We ran PBE+D3(BJ) on a nanosheet of Pt2SSe3 (C2/m, no. 12) (1L) and found that its mean distance to the nearest neighbour is 2.460 Å, its height between the outermost atoms is 7.600 Å, its lattice constant a is 3.683 Å and its lattice constant b is 6.376 Å. We ran RPBE on VNbTa2O10 (Pm, no. 6) and found that its hole mass (harmonic mean over directions) is 2.240 m_e and its energy of mixing from TaVO5 and TaNbO5 in the Pmn21 structure is 2.549 meV/atom. We ran PBE+D3(BJ) on P substituting for S (site 7 of 7) in W2V2S7Te (P3m1) (4.76% P) and found that its density of states within about 0.4 eV of the Fermi level is 0.460 states/eV per atom, its spin polarisation near the Fermi level is -21.86 %, its net spin moment of the cell is 4.32 μB and its largest spin moment on one atom is 0.754 μB. When Nb2Ta4TiHfC8 (P-1, no. 2) is calculated with RPBE (remark: doubtful: it includes the strain energy of another functional's geometry), the formation energy is -0.73 eV per atom. We ran rVV10 on AlGaInN3 (P2_1, no. 4) and found that its calculated smallest direct gap is 1.673 eV. When the (110) surface of Li2PtSb (F-43m) (9.0 Å film) is calculated with GGA-PBE, the density of states within about 0.2 eV of the Fermi level is 0.307 states/eV per atom. When Al-site In (next to 9 Al and 5 Ru) in Al3Ru2 (I4/mmm, no. 139) (on 1 of 27 sublattice sites) is calculated with PET-MAD-S 1.6 (machine-learned potential), the substitution energy is 1.83 eV. When a nanosheet of tetradymite-type Sb2SeTe2 (3L) is calculated with DFT-LDA, the electron affinity is 4.69 eV. We ran MS2 on a neutral vacant C site (next to 1 Si and 3 W) in WSiC2 (P3m1, no. 156) (36 atoms/cell) and found that its density of states within about 0.4 eV of the Fermi level is 0.281 states/eV per atom. We ran GGA-PBE on SnCdSiGeO7 (P1, no. 1) and found that its formation energy is -1.85 eV per atom. We ran GGA-PBE on the (100) surface of Fe2CoNi3 (C2) (6.1 Å film) and found that its mean distance to the nearest neighbour is 2.449 Å, its distance between the film's outermost nuclei is 4.038 Å and its shortest distance between two atoms is 2.434 Å. When a (0001)-oriented Fe2S3 surface (R-3c, no. 167) (6.9 Å thick film) is calculated with GGA-PBE (remark: doubtful), the work function is 4.42 eV. We ran GGA-PBEsol on a nanosheet of In2SeS (remark: doubtful) and found that its electron affinity is 4.43 eV. We ran GGA-PBEsol on Mo-site Ta (next to 6 Mo and 2 Ti) in Mo5Ti2 (Fmmm, no. 69) (with 20% tantalum) and found that its lattice constant a is 3.151 Å, its lattice constant b is 4.552 Å, its lattice constant c is 30.72 Å, its mean distance from the doped site to its 8 nearest neighbours is 2.782 Å and its change in volume per atom is 2.443 %. When Ti2GeO6 (C2, no. 5) is calculated with GGA-PBEsol, the highest zone-centre vibration of the computed cell is 952.9 cm⁻¹ and the energy of mixing from GeO2 and TiO2 in the P3121 structure is 1.157 meV/atom. We ran DFT-LDA on a (11-20)-oriented AlIn2P2As surface (P3m1, no. 156) (8.2 Å thick film) and found that its electron affinity is 4.27 eV.